DFT results

Q: What does r2SCAN meta-GGA give for tetragonal MnCu4Al5 in P4/mmm, tetragonal (-0.75% equibiaxial strain in (100))?
A: The magnetic moment per atom is 0.2 Bohr magnetons per atom.

Task: estimate the r2SCAN meta-GGA result for monoclinic Cu2AuIn4 in C2/m, monoclinic.
Answer: formation enthalpy -0.1 eV per atom

Q: What does HSE06 hybrid DFT give for tetragonal YIrFeB2 in I-4m2, tetragonal?
A: The electronic density of states near the Fermi level (within about 0.2 eV) is 0.183 states/eV per atom.

Task: estimate the SevenNet-0 (machine-learned potential) result for monoclinic YIrAgAl5 in C2/m, monoclinic.
Answer: volume per atom 18 A^3/atom

Task: estimate the SCAN result for tetragonal BaSrPb in P4/nmm, tetragonal (remark: doubtful: the gap is so narrow that the bands may be crossed or inverted).
Answer: calculated smallest direct gap 0.098 eV

Q: What does mBEEF give for MnFe2PtNi4 in P4/mmm?
A: The electronic density of states near the Fermi level (within about 0.2 eV) is 0.719 states/eV per atom, the spin polarization around the Fermi energy is -53.08 % and the largest atomic spin magnetic moment is 3.494 μB.

Q: What does PET-OMat-S (machine-learned potential) give for trigonal CoPtNi2Si5 in P3m1, trigonal (remark: without LO-TO splitting)?
A: The highest Γ-point phonon frequency is 397 cm⁻¹.

Task: estimate the r2SCAN meta-GGA result for trigonal Zr2Nb2CN in P3m1, trigonal (in the Ta2Nb2CN lattice).
Answer: electronic density of states near the Fermi level (within about 0.2 eV) 0.513 states/eV per atom